Formula, Space group, Theory, K_0 [GPa]
Sc₄In₂AlN₇, No. 160, DFT-PBEsol, 208
Nb₅In, No. 123, PET-MAD-S 1.6 (machine-learned potential), 128
PdIn₂, No. 225, HISS, 91
BaYAuTe₃, No. 63, MACE-MPA-0 (machine-learned potential), 35
Sc₃C, No. 166, MACE-MPA-0 (machine-learned potential), 61
MoCuNi2, I4/mmm, PET-OMat-S (machine-learned potential), 204
MgTi₂Ir, No. 225, PET-OMAD-S (machine-learned potential), 150
half-Heusler TaPtGa, -, DFT-PBEsol, 195